{"compound": "rutile SnO₂ with 0.8 substitutions per nm² (2 Br for one O) on its originally clean (110) facet", "system": "1.29 nm² surface cell", "method": "r2SCAN+rVV10", "remark": "sensitive to the slab's thickness", "vacuum potential energy step change from the unmodified surface, relative to the deep-slab potential [eV]": 0.07}
{"compound": "B1 N1(101̄0) surface", "space_group": "P6₃mc, #186", "system": "N atom 2.17 Å beneath the outermost atom of a 19.8 Å wurtzite slab, cleaved across a 1.47 Å interplanar gap to expose B and N on each face and relaxed with 1×1 periodicity", "method": "r2SCAN", "vertical shift from the bulk lattice site (positive towards the vacuum) [Å]": -0.01, "lateral atomic relaxation from the bulk-truncated position [Å]": 0.00, "net Bader charge [e]": -2.23, "minimum N-B distance [Å]": 1.548}
{"compound": "reaction RuCl₄* + H* → RuCl₃* + HCl* on the Al/Ru-terminated RuAl(110) surface", "method": "harmonic transition-state theory on r2SCAN+rVV10//rev-vdW-DF2", "remark": "the same calculation in rev-vdW-DF2 missed its lab check on barriers; the energy of spin polarization is rev-vdW-DF2's; only an estimate, as no saddle converged; the slab's lower magnetic state isn't used", "common logarithm of the rate constant of the forward reaction in s⁻¹ per site, at 200 °C and unit coverages": -12.3, "common logarithm of the rate constant of the forward reaction in s⁻¹ per site, at 300 °C and unit coverages": -7.4, "common logarithm of the rate constant of the forward reaction in s⁻¹ per site, at 400 °C and unit coverages": -3.9, "log10 of the reverse rate coefficient in s⁻¹ per surface site at 300 °C, for unit coverages of the reacting species": 9.7}
{"compound": "SnF₄ (001)", "system": "reaction Sn* + 4 F* + 2 CH3COOH(g) → Sn vacancy + SnF2(CH3COO)2(g) + 2 HF(g) at a top Sn atom (originally bonded to 6 F), 1.65 nm² surface cell", "method": "HSE06-D3(BJ)//r2SCAN+rVV10", "remark": "r2SCAN+rVV10 missed its lab check on which materials etch", "total reaction energy per atom removed [eV]": 3.40}
{"compound": "bare wurtzite ZnO(10-10)", "system": "ordered monolayer of the carboxylic acid C13H26O2 (R-COOH → RCOO* + H*, R = dodecyl, H* on a surface anion), 2.98 molecules per nm², 1 per cell", "method": "r2SCAN+rVV10 on rev-vdW-DF2 geometries", "remark": "not checked against measurements", "reaction energy per molecule relative to the uncoated surface and gas-phase molecules (negative = favorable) [eV]": -3.41}
{"compound": "Ge(100)-(2×1), with one OH and one H on each dimer, and every OH on the same side of the row, after replacing 3.1 OH per nm² by F", "system": "removal of one surface atom as GeF2(g), 1.28 nm² cell", "method": "HSE06//r2SCAN+rVV10", "remark": "not checked against measurements; an upper bound", "lowest-energy removal cost among the sites examined, any ligands taken off the surface [eV]": 3.61}
{"compound": "layered hexagonal Al₀.₇₅Sc₀.₂₅N (layers constrained to be planar) co-doped with 8.33% Ti on the cation sublattice and 8.33% C on the anion sublattice", "system": "zero stress, one Al₃₂Sc₁₂Ti₄C₄N₄₄ special quasirandom structure (SQS)", "method": "LDA", "remark": "not checked against measurements", "a-axis lattice parameter [Å]": 3.397, "unit-cell parameter c [Å]": 4.232}
{"compound": "Si₀.₅Ge₀.₅(100) with OH on the Si atom and H on the Ge atom of every dimer, alternating sides along the row", "system": "band of the umbrella of CH3 bonded to N (6 modes per cell) at the reacting site after the step O-H* + Hf(NMe2)4 → O-Hf(NMe2)3* + HNMe2, cell area 1.2 nm²", "method": "r2SCAN+rVV10", "remark": "one random arrangement of the alloy; the product may have lower forms", "lowest harmonic normal-mode frequency within the band [cm-1]": 1420, "harmonic wavenumber of the highest mode in the band [cm-1]": 1457}
{"compound": "H interstitial near the SiO₂/GaN(11̄00) interface", "system": "on the a-SiO₂ side, 4.6 Å from interface 1, bonds: 1 O at charge +1, 1 Si at charge -1", "method": "TASK", "remark": "one site in one model; shallow levels aren't counted; its depth differs with its charge", "energetically favoured charge state with E_F at the top of the GaN valence band [e]": 1, "thermodynamically stable charge state at E_F = E_CBM in GaN [e]": -1}
{"compound": "alpha-Al₂O₃", "system": "Re dopant on an Al site (Re_{Al}), charge +1, spin 3/2, about C3 symmetry, nucleus: Re with 6 O at 1.98 to 2.02 Å, part of the defect and with the most spin", "method": "r2SCAN on HSE06 geometries", "site spin magnetisation (Voronoi-cell integration) [electrons]": 2.218}
{"compound": "the reaction N2O* → NO* + N* on Ru(0001) precovered with 3.1 Me-amd per nm²", "system": "1.59 nm² cell, Me-amd: N,N'-dimethylacetamidinate", "method": "harmonic transition-state theory on rev-vdW-DF2", "remark": "this method missed its lab check on clean surfaces' barriers; the layer rearranges into a higher form than its reference, and a lower one may exist", "log10 of the reverse rate coefficient in s⁻¹ per surface site at 300 °C, for unit coverages of the reacting species": -8.3}
{"compound": "second activated complex formed when an aqueous H₂F₃⁻ ion cleaves the silicon–oxygen bond of the SiO₂ model compound Si(OSiH₃)(OH)F-OSiH₃", "system": "3 further explicit waters, etchant at 1 mol/L, associative path; at this point: H transfer", "method": "B3LYP-D4/C-PCM", "r(Si–O_leaving) [Å]": 1.862, "modulus of the imaginary frequency ω_i [cm-1]": 471}
{"compound": "amorphous Y₂Si₂O₇ network", "system": "one Ar atom, at one cell's bottleneck, in a ring of 4 Y, 2 Si and 6 O atoms, centred 1.83 Å from the nearest atom of the undisturbed glass, closest contact Ar to O 2.56 Å", "method": "r2SCAN+rVV10", "remark": "a learned potential made the glass; bonds of the glass change; one of the path's saddles is unconfirmed, so the barrier may be too low", "diffusion jump length λ [Å]": 4.0, "greatest start-to-end displacement of an atom of the glass matrix in the activated hop [Å]": 1.6, "diffusion barrier of that individual hop from its less stable site, with coarser settings [eV]": 0.87, "hopping barrier for that one jump from its deeper minimum, using coarser settings [eV]": 2.36}
{"compound": "excess sulfur atom in a-WSi₂", "system": "mean across simulation boxes, uncorrected for zero-point motion", "method": "PBEsol on rescaled r2SCAN geometries", "remark": "not checked against measurements; a most stable site has a host atom moved to another place, and a lower one may have been missed; for H in metallic glasses such barriers are mostly above the measured ones; a learned potential made the glass", "diffusion activation energy [eV]": 3.22}
{"compound": "wurtzite AlN", "system": "N vacancy paired with a Li dopant on an Al site (V_{N}–Li_{Al}), charge -2, spin 1/2, about Cs symmetry, nucleus: N with 3 Al at 1.83 Å and 1 Li at 2.02 Å, 4.87 Å from the atom with the most spin", "method": "HSE06", "atomic p spin population ρ_p (PAW sphere) [electrons]": 0.003}
{"compound": "cyclo[C(CH₂C)CHCHCHCH](ads) → CHCHCHCHCCH₂C(ads) on Ir(100)", "method": "rev-vdW-DF2", "remark": "this method missed its lab check", "transition-state energy relative to the adsorbed reactant [eV]": 1.09}